At the r2SCAN+rVV10//rev-vdW-DF2 level, MoO2F2* → MoOF2* + O* on Mo(321) (remark: this method puts whole depositions too far uphill) shows a reaction energy (each species adsorbed separately) of -0.28 eV.
At the RPBE//rev-vdW-DF2 level, scission of a ring bond in cyclo[CCCHCHCH]*, yielding CCHCHCHC*, on Ru(10-11) (remark: not checked against measurements) shows a reaction energy (each species adsorbed separately) of -0.99 eV.
According to rev-vdW-DF2, the reaction HCOOH* → HCO* + OH* on W(110) (remark: not checked against measurements) has a reaction energy (each species adsorbed separately) of -1.48 eV.
According to rev-vdW-DF2, the dissociation of adsorbed CH2C(O)CHC(CH2)O into adsorbed CH2C(O)CHC(CH)O and H on CO-precovered Rh(111) (6.0 CO per nm²) (periodic surface cell of 1.01 square nanometres) (remark: not checked against measurements) has a reaction energy (each species adsorbed separately) of 0.62 eV.
At the optB88-vdW//rev-vdW-DF2 level, the reaction Hf(N(CH3)2)2(NH)* + H* → Hf(N(CH3)2)(NH)* + HN(CH3)2* on Hf/N-terminated HfN(100) (remark: this method puts whole depositions too far uphill; the program warned about an electronic state) shows a reaction energy (each species adsorbed separately) of 1.06 eV.
According to RPBE//r2SCAN+rVV10, the reaction Cl* + H* → HCl(g) (recombinative desorption) at the two atoms of one dimer (Si-Cl and Si-H) on otherwise H-covered Si(001)-2×1, with one Ge atom just under the site (2.36 nm² cell) (remark: not checked against measurements) has a reaction energy (to the separated products) of 2.49 eV.
At the optB88-vdW//rev-vdW-DF2 level, CH2CH(CH2)O* → CH2CH(CH)O* + H* on Ir(111) (remark: not checked against measurements) shows a reaction energy (each species adsorbed separately) of 0.52 eV.
According to rev-vdW-DF2, MoNI* dissociation to MoN* and I* on the Mo/N termination of β-Mo2N(001) (remark: this method puts whole depositions too far uphill) has a reaction energy (each species adsorbed separately) of 0.11 eV.
According to RPBE//rev-vdW-DF2, Sc(C2H5)Br2* → ScBr2* + C2H5* on Al/Sc-terminated Al3Sc(111) (remark: this method puts whole depositions too far uphill) has a reaction energy (each species adsorbed separately) of 0.11 eV.
According to RPBE//r2SCAN+rVV10, the etch step (*Ge)2(*GeBr)GeBr → (*Ge)2GeBr2 + *Ge (Br moving from its neighbour; once the site has reacted with 1 Br2) on bare Ge(100) with tilted surface dimers in a p(2×2) arrangement (in-plane supercell area: 1.28 nm2) (remark: not checked against measurements; other bonds change too; the product isn't quite the equation's) has a reaction energy of 0.27 eV.
At the RPBE//r2SCAN+rVV10 level, the etch step ClF3(g) → ClF (near the surface, with no covalent bond to it) + 2 F (each on 1 Si) (ClF3 breaking its Cl-F bond) on bare Si(100), with buckled dimers (p(2×2)) (1.18 nm² cell) (remark: not checked against measurements) shows a reaction energy (from the separated reactants to the product) of -7.10 eV.
At the HSE06-D3(BJ)//r2SCAN+rVV10 level, the reaction C2H5O* + H2 → EtOH + H* at a full inhibitor layer of ethanol (bound by EtOH + OH* → C2H5O* + H2O; 3.4 per nm²) on amorphous SiO2 with 4.1 OH per nm² (1.45 nm² cell) (remark: r2SCAN+rVV10 missed its lab check on layers' densities and losses; one patch of a glass that a learned potential made; the slab has a lower form) shows a reaction energy (from the separated reactants to the adsorbed products) of 0.75 eV, a reaction energy (from the separated reactants to the separated products) of 1.21 eV and a desorption energy of the gaseous product of 0.46 eV.